| crystal | space group | system | functional | remark | result |
|---|---|---|---|---|---|
| amorphous multicomponent oxide with In, Ga and Zn cations in a mole ratio of 1:2:1 | - | O vacancy holding one H (charge 0; as H on metal; the missing O was bonded to 2 In, 1 Ga and 1 Zn; nearest metals In at 1.7 Å, Zn at 1.9 Å, Ga at 2.5 Å, In at 2.7 Å and Zn at 3.9 Å) | HSE06 | not checked against measurements; a learned potential made the glass | energy relative to the mean of the two neighbouring charge states (positive if this form is never stable) 1.01 eV |
| quartz (SiO2) | P3_221 | Al–H complex (Al_Si–H_i), charge -1, spin 1/2, about C1 symmetry, nucleus: O with 2 Si at 1.60 to 1.63 Å, 2.41 Å from the atom with the most spin | r2SCAN on HSE06 geometries | this charge is never the stable one; in a test radical the isotropic part was over 25% off the all-electron value | isotropic ¹⁷O hyperfine coupling a -15.7 MHz; axial ¹⁷O hyperfine coupling b (A∥ = a + 2b) -4.39 MHz |
| interstitial C in the Σ11 (113)[1-10] symmetric tilt GB of CaF2-structured CoSi2 | - | one solute atom per 0.94 nm² | RPBE | not checked against measurements; the fracture surfaces are metastable | Rice-Wang change in the work of separation per solute atom (negative if embrittling) (solute left where the cleavage finds it) 0.35 eV |
| Co | P6_3/mmc | H bound to a monovacancy, ferromagnetic, H next to 5 Co | RPBE | - | Bader charge of H -0.26 e; Bader volume of H 3.7 Å³; magnetic moment of H 0.02 μB; change in total magnetic moment from the perfect crystal -1.6 μB |
| interstitial hydrogen in amorphous InGaZnO4 quenched at 3 K/ps | - | mean over 4 sites with 1 In + 1 Ga around the site, Fermi level at the conduction band minimum, against ½H2 | HSE06 | a learned potential made the glass; not checked against measurements | formation energy (charge -1, counting only the hydride at -1) 1.04 eV |
| 4H-SiC | P6_3mc | B–B complex (B_C–B_C), 4H polytype, charge +1, spin 1/2, on the quasi-cubic site of C and the quasi-cubic site of C, about C1 symmetry | r2SCAN on HSE06 geometries | probably depends on the cell's size | net spin on all the B atoms 0.20 electrons; net spin on all the C atoms 0.70 electrons; net spin on all the Si atoms 0.10 electrons |
| gas-phase dissociative electron attachment e⁻ + Si(OMe)2 → Si(OMe)⁻ + OCH3 | - | - | PBE0-D3(BJ)//ωB97X-D3(BJ) | not checked against measurements | thermochemical threshold energy at 0 K 3.97 eV |
| ZnEt2 adsorbed on TiN(111), with a full layer of O in the places of the next N, and H on one O in three | - | coverage 0.62 per nm², intact | r2SCAN+rVV10 | an idealized termination | shortest bond from adsorbate Zn to surface O 2.25 Å; largest change in Zn-C bond length on adsorption 0.046 Å |